Calculated properties

Calculations on a vacancy complexed with substitutional Se in silicon (charge -1, spin 1/2, about Cs symmetry, nucleus: Si with 4 Si at 2.37 to 2.43 Å, 2.43 Å from the atom with the most spin, mean of 2 alike) with DD-PBE0 on HSE06 geometries (remark: sensitive to the k-mesh; rough, as it's sensitive to the k-mesh; the isotropic part lacks core polarization) yield a Si-29 contact hyperfine constant of -50.7 MHz and a b(²⁹Si) (A∥ = a + 2b) of -5.70 MHz.
Calculations on a H interstitial defect complexed with a H interstitial defect in 4H-silicon carbide (4H polytype, charge -1, spin 1/2, about C1 symmetry, nucleus: Si with 4 C at 1.88 to 1.89 Å, 3.95 Å from the atom with the most spin) with DD-PBE0 on HSE06 geometries (remark: this charge is never the stable one; the isotropic part lacks core polarization) yield a Si-29 contact hyperfine constant of -26.7 MHz and a b(²⁹Si) (A∥ = a + 2b) of -3.53 MHz.